Simulation summary

Sr₂H₆BI [R3m], wavelength: 1064 by at 1064 nm, r2SCAN carried to HSE06's gap by Miller's rule → maximum phase-matched d_eff at 1064 nm 2.02 pm/V, NLO FOM d²/n³ (phase-matched, 1064 nm) 0.742 pm²/V², powder d_eff (λ = 1064 nm) 1.96 pm/V, d_max at 1064 nm for E(2ω) ∥ E(ω) 2.99 pm/V
ThAgRbF₆ [P6̄], wavelength: 1064 by at 1064 nm, r2SCAN carried to HSE06's gap by Miller's rule → maximum phase-matched d_eff at 1064 nm 0.31 pm/V, NLO FOM d²/n³ (phase-matched, 1064 nm) 0.03 pm²/V², powder d_eff (λ = 1064 nm) 0.39 pm/V, d_max at 1064 nm for E(2ω) ∥ E(ω) 0.57 pm/V
Rb2ZnGeO4 [Cmc21], wavelength: 1064 by at 1064 nm, r2SCAN carried to HSE06's gap by Miller's rule → maximum phase-matched d_eff at 1064 nm 0.55 pm/V, NLO FOM d²/n³ (phase-matched, 1064 nm) 0.07 pm²/V², powder d_eff (λ = 1064 nm) 0.52 pm/V, d_max at 1064 nm for E(2ω) ∥ E(ω) 0.77 pm/V
PbB2O3F2 [P31m], wavelength: 1064 by at 1064 nm, r2SCAN carried to HSE06's gap by Miller's rule → maximum phase-matched d_eff at 1064 nm 0.00 pm/V, NLO FOM d²/n³ (phase-matched, 1064 nm) 0.00 pm²/V², powder d_eff (λ = 1064 nm) 1.47 pm/V, d_max at 1064 nm for E(2ω) ∥ E(ω) 1.80 pm/V
CaPbTi2O6 [R3], wavelength: 1064 by at 1064 nm, r2SCAN carried to HSE06's gap by Miller's rule → maximum phase-matched d_eff at 1064 nm 6.07 pm/V, NLO FOM d²/n³ (phase-matched, 1064 nm) 2.70 pm²/V², powder d_eff (λ = 1064 nm) 11.43 pm/V, d_max at 1064 nm for E(2ω) ∥ E(ω) 20.46 pm/V
KRb₂POS₃ [Cm], wavelength: 1064 by at 1064 nm, r2SCAN carried to HSE06's gap by Miller's rule → maximum phase-matched d_eff at 1064 nm 3.63 pm/V, NLO FOM d²/n³ (phase-matched, 1064 nm) 2.437 pm²/V², powder d_eff (λ = 1064 nm) 2.93 pm/V, d_max at 1064 nm for E(2ω) ∥ E(ω) 4.39 pm/V
Li2SiO3 [Cmc21], wavelength: 1064 by at 1064 nm, r2SCAN carried to HSE06's gap by Miller's rule → maximum phase-matched d_eff at 1064 nm 0.10 pm/V, NLO FOM d²/n³ (phase-matched, 1064 nm) 0.00 pm²/V², powder d_eff (λ = 1064 nm) 0.24 pm/V, d_max at 1064 nm for E(2ω) ∥ E(ω) 0.55 pm/V
TlPbCO₃F [P6̄m2], wavelength: 1064 by at 1064 nm, r2SCAN carried to HSE06's gap by Miller's rule → maximum phase-matched d_eff at 1064 nm 4.09 pm/V, NLO FOM d²/n³ (phase-matched, 1064 nm) 2.384 pm²/V², powder d_eff (λ = 1064 nm) 3.99 pm/V, d_max at 1064 nm for E(2ω) ∥ E(ω) 5.78 pm/V
Tl₂Li₂SiO₄ [I4̄2m], wavelength: 1064 by at 1064 nm, r2SCAN carried to HSE06's gap by Miller's rule → maximum phase-matched d_eff at 1064 nm 6.47 pm/V, NLO FOM d²/n³ (phase-matched, 1064 nm) 5.53 pm²/V², powder d_eff (λ = 1064 nm) 7.78 pm/V, d_max at 1064 nm for E(2ω) ∥ E(ω) 10.64 pm/V
Ga₂Zn₃Si₃N₈ [P4̄], wavelength: 1064 by at 1064 nm, r2SCAN carried to HSE06's gap by Miller's rule → maximum phase-matched d_eff at 1064 nm 0.00 pm/V, NLO FOM d²/n³ (phase-matched, 1064 nm) 0.00 pm²/V², powder d_eff (λ = 1064 nm) 2.14 pm/V, d_max at 1064 nm for E(2ω) ∥ E(ω) 2.93 pm/V
Cd₂B₅O₉At·H₂O [P1], wavelength: 1064 by at 1064 nm, r2SCAN carried to HSE06's gap by Miller's rule → maximum phase-matched d_eff at 1064 nm 3.35 pm/V, NLO FOM d²/n³ (phase-matched, 1064 nm) 1.86 pm²/V², powder d_eff (λ = 1064 nm) 3.39 pm/V, d_max at 1064 nm for E(2ω) ∥ E(ω) 5.09 pm/V
GaLiSi₂N₄ [I4̄], wavelength: 1064 by at 1064 nm, r2SCAN carried to HSE06's gap by Miller's rule → maximum phase-matched d_eff at 1064 nm 0.00 pm/V, NLO FOM d²/n³ (phase-matched, 1064 nm) 0.00 pm²/V², powder d_eff (λ = 1064 nm) 1.93 pm/V, d_max at 1064 nm for E(2ω) ∥ E(ω) 2.64 pm/V
RbK₂SeO₃F [Cm], wavelength: 1064 by at 1064 nm, r2SCAN carried to HSE06's gap by Miller's rule → maximum phase-matched d_eff at 1064 nm 0.21 pm/V, NLO FOM d²/n³ (phase-matched, 1064 nm) 0.012 pm²/V², powder d_eff (λ = 1064 nm) 0.24 pm/V, d_max at 1064 nm for E(2ω) ∥ E(ω) 0.43 pm/V
BeCa₂Si₃N₆ [P1], wavelength: 1064 by at 1064 nm, r2SCAN carried to HSE06's gap by Miller's rule → maximum phase-matched d_eff at 1064 nm 1.92 pm/V, NLO FOM d²/n³ (phase-matched, 1064 nm) 0.41 pm²/V², powder d_eff (λ = 1064 nm) 1.82 pm/V, d_max at 1064 nm for E(2ω) ∥ E(ω) 2.84 pm/V
Tl₂V₄O₁₃Te [P1], wavelength: 1064 by at 1064 nm, r2SCAN carried to HSE06's gap by Miller's rule → maximum phase-matched d_eff at 1064 nm 11.44 pm/V, NLO FOM d²/n³ (phase-matched, 1064 nm) 12.77 pm²/V², powder d_eff (λ = 1064 nm) 11.85 pm/V, d_max at 1064 nm for E(2ω) ∥ E(ω) 20.79 pm/V